Calculations on a Zn atom (neighbours O at 1.94, 1.99, 2.01 and 2.41 Å; H at 1.63 Å; nearest metal In at 2.95 Å; 1.63 Å from the defect) at an O vacancy with one H 2.6 Å away (charge -1; as H on metal; the missing O was bonded to 2 In and 1 Zn; the metals nearest to the vacant site are Zn at 1.7 Å, In at 1.7 Å, In at 1.9 Å, In at 3.2 Å and Zn at 3.7 Å) in amorphous InZnO_x (In/Zn = 1/2) with HSE06 ΔSCF on r²SCAN geometries (remark: not checked against measurements; a learned potential made the glass; metals trap two of the electrons, and in HSE06 such forms are almost never as stable as charge +1; without the cell's charged background, about 0.2 eV higher per unit of positive charge) yield a Zn 2p BE shift vs. mean Zn BE of the defect-free film of -0.01 eV.

Calculations on a Zn atom (neighbours O at 1.86, 1.90 and 1.99 Å; nearest metal Zn at 2.85 Å; 2.22 Å from the defect) at an O vacancy (charge +2; the missing O was bonded to 1 Ga and 3 Zn; nearest metals Zn at 2.2 Å, Zn at 2.4 Å, Zn at 2.8 Å, Ga at 2.9 Å and Ga at 3.1 Å) in amorphous GaZnO_x (Ga/Zn = 1/5) with r²SCAN ΔSCF (remark: not checked against measurements; a learned potential made the glass; includes a lasting rearrangement of the glass; without the cell's charged background, about 0.2 eV higher per unit of positive charge) yield a Zn 2p BE shift vs. mean Zn BE of the defect-free film of 1.36 eV.

Calculations on a Zn atom (neighbours O at 1.94, 1.98 and 2.02 Å; H at 1.60 Å; nearest metal Zn at 2.65 Å; 1.6 Å from the defect) at an O vacancy holding one H (charge -1; as H on metal; the missing O was bonded to 1 Ga and 2 Zn; nearest metals Zn at 1.3 Å, Zn at 2.0 Å, Ga at 2.7 Å, Ga at 3.2 Å and Ga at 3.4 Å) in amorphous GaZnO_x (Ga/Zn = 1/2) with HSE06 ΔSCF on r²SCAN geometries (remark: not checked against measurements; a learned potential made the glass; metals trap two of the electrons, and in HSE06 such forms are almost never as stable as charge +1; without the cell's charged background, about 0.2 eV higher per unit of positive charge) yield a Zn 2p BE shift vs. mean Zn BE of the defect-free film of 0.08 eV.